First-principles data

Task: estimate the HSE06 on r2SCAN geometries result for an In atom (with a share of the trapped electrons; neighbours O at 2.10, 2.20, 2.27 and 2.43 Å; nearest metal Zn at 2.65 Å; 2.84 Å from the defect) at interstitial H (charge -1; as a hydroxyl; nearest metals Zn at 2.3 Å, In at 2.5 Å, In at 2.6 Å, In at 2.8 Å and In at 2.8 Å) in amorphous In-Zn oxide (In:Zn = 1:1) (remark: such values missed their lab check, which had only other elements; a learned potential made the glass; metals trap two of the electrons, and in HSE06 such forms are almost never as stable as charge +1; includes a lasting rearrangement of the glass).
Answer: C_Q (e²qQ/h) of ¹¹⁵In -381 MHz and asymmetry parameter of the nuclear quadrupole interaction 0.40

Task: estimate the HSE06 on r2SCAN geometries result for an In atom (bonded to 6 O at 2.05 to 2.33 Å) in low-density non-crystalline InGaZnO4 (mass density 4.75 g/cm³) (pristine, quenched model 1) (remark: such values missed their lab check, which had only other elements; a learned potential made the glass).
Answer: C_Q (e²qQ/h) of ¹¹⁵In -250 MHz